Simulation summary

| compound | symmetry | system | method | remark | result |
|---|---|---|---|---|---|
| gaseous Sn(NEtMe)2 | - | - | PBE0-D3(BJ) | - | dipole moment μ 0.39 D; HOMO eigenvalue -5.70 eV; calculated HOMO/LUMO gap, ΔEH-L 4.24 eV; zero-point correction 577.5 kJ mol⁻¹; S°_298 473 J/(mol K); strongest IR band position (harmonic) 2974 1/cm |
| AlN(0001), with NH2 on three in four of the top Al atoms and NH3 on the rest, carrying the product of N-H* + MoOCl4 → N-MoOCl3* + HCl | - | reaction MoOCl3* + H2 → MoHOCl2* + HCl, 1.00 nm² cell, gas at 10 Pa | transition-state theory on ωB97M-V//r²SCAN+rVV10 | not checked against measurements; the polar slab has an unscreened field; the precursor's own reaction is doubtful; the reference surface relaxed to a lower form | activation energy for reaction out of the adsorbed state from the Arrhenius equation at 250 °C 1.20 eV; log10[k(250 °C)/s⁻¹] for the adsorbed precursor state reacting -1.5; log10 of the reverse rate constant in s⁻¹ at 250 °C 10.6; log10 of the reactive sticking coefficient at 250 °C -13.7 |
| Lu-doped monoclinic Hf0.5Zr0.5O2 (P21/c) with Lu on 12.5% of cation sites and charge-compensating vacancies on 3.12% of O sites | - | σ = 0, single SQS configuration, Hf14Zr14Lu4O62 | r²SCAN+rVV10 | not checked against measurements | smallest pseudocubic lattice constant 5.165 angstrom; intermediate pseudocubic lattice parameter 5.197 angstrom; long-axis lattice parameter of the pseudocubic cell 5.321 angstrom |
| ZnO | - | substitutional S on the O site, charge 0, atom: O with 4 Zn at 1.98 Å, 5.2 Å from the defect | r²SCAN ΔSCF | such values missed their lab check | O 1s core-level shift (CLS) referenced to the ideal bulk crystal 0.01 eV; initial-state O 1s binding-energy shift with respect to the pristine crystal 0.04 eV; screening contribution to the O 1s binding-energy shift with respect to the pristine crystal -0.03 eV |
| amorphous InGaZnO4 (cooled at 270 K/ps) | - | O atom (neighbours Ga at 1.88 Å (which has 4 O), In at 2.18 Å (6 O), In at 2.26 Å (5 O), In at 2.29 Å (5 O); 2.72 Å from the defect) at an O vacancy (charge 0; the missing O was bonded to 2 In and 2 Zn; nearest metals Zn at 1.5 Å, Zn at 1.9 Å, In at 1.9 Å, In at 2.4 Å and Ga at 3.5 Å), 1 eV broadening, energy scale calibrated to ZnO's measured peak | r²SCAN with a full core hole | such values missed their lab check; a learned potential made the glass | oxygen K-edge photoabsorption onset (defined by σ reaching 0.25 Mb) 532.04 eV; O K-edge absorption centroid position in the 528–548 eV window 538.17 eV; oxygen K-edge absorption peak energy (1st of 2 peaks) 533.5 eV; absorption peak position E_peak at the O K edge (peak 2 of 2) 537.5 eV |
| clean (100)-oriented TiN surface | - | C atom (in C2F3O2; bonded to 3 F and C) of reacted CF3COOH (split into C2F3O2 (on Ti) and H (on N)), adsorbed at an areal density of 0.86/nm² | r²SCAN+rVV10 | other products may be lower | C-F bond length (min) 1.33 angstrom; length of the longest carbon–fluorine bond 1.35 angstrom; carbon–carbon bond length 1.55 angstrom; height along the surface normal, measured from the adsorbate-free slab's topmost heavy atom 4.0 angstrom |
| Ca2MgPt2 | #71 | - | PBEsol + Boltzmann transport | the same calculation in r2SCAN missed its lab check | ρa(373 K), phonon-limited 9.94 μΩ·cm; ρph along the b axis at 373 K 10.4 μΩ·cm; ρc(373 K), phonon-limited 15.2 μΩ·cm; orientationally averaged phonon-limited resistivity at 373 K 11.4 μΩ·cm |
| otherwise H-covered Si(001)-2×1 | - | band of the Si-H stretch of SiH bonded to Ge and two Si (one mode per cell) at the reacting site after the step GeH4(g) → GeH3* + H* (at the two atoms of one dimer (bare Si and bare Ge)), 2.4 nm² cell | rev-vdW-DF2 | not checked against measurements; the product may have lower forms | infrared band strength per cell for out-of-plane polarisation 18 km/mol |
| amorphous In-Ga-Zn-O (In:Ga:Zn = 3:2:1) | - | O atom (neighbours Ga at 1.82 Å (which has 3 O), In at 2.14 Å (6 O), In at 2.17 Å (6 O); 2.98 Å from the defect) at an O vacancy (charge +1; the missing O was bonded to 1 In and 2 Ga; nearest metals Ga at 1.8 Å, Ga at 2.1 Å, In at 2.6 Å, Ga at 3.3 Å and Zn at 3.6 Å) | DFT-r2SCAN | a learned potential made the glass; it may ionize in a larger cell; this form is never the stable one in HSE06 | s-like net spin within the atom's PAW radius 0.005 electrons; p-orbital spin population in the atom's PAW sphere 0.036 electrons |
| α-In2Se3 vdW bilayer stacked AcBbA BcCaB with fourfold coordination in the two inner cation planes | - | out-of-plane pressure of 0.5 GPa, stacking labeled bottom to top, anions in uppercase | optB86b-vdW | not checked against measurements; a layer's own planes slip at some shifts, so it may keep its form only by symmetry | VBM relative to the vacuum level above -6.448 eV; CBM vs. vacuum (top surface) -5.958 eV |
| amorphous SiBCN with 8 at.% H (Si28B24N54C8H10 model) | - | reaction Si-N + HF → Si-F + H-N of one molecule with one Si-N bond, at one 1.74 Å bond picked as typical, with the attacked Si bonded to 4 N, and the leaving N to 1 B and 2 Si at angles of 116° and 121° to the bond, before the molecule comes | r²SCAN+rVV10 | the glass is a bond-switching model | net Bader charge of the silicon atom under attack 3.10 e; net Bader charge on the departing N -2.31 e |
| Al3Sc | Pm-3m | randomly placed interstitial C atoms, 12.0 per 100 lattice sites | r²SCAN on PBEsol geometries | - | rough proportion of the projected density of states (PDOS) at the Fermi energy due to scandium 57 %; rough proportion of the projected density of states (PDOS) at the Fermi energy due to aluminum 34 %; rough proportion of the projected density of states (PDOS) at the Fermi energy due to carbon 9 % |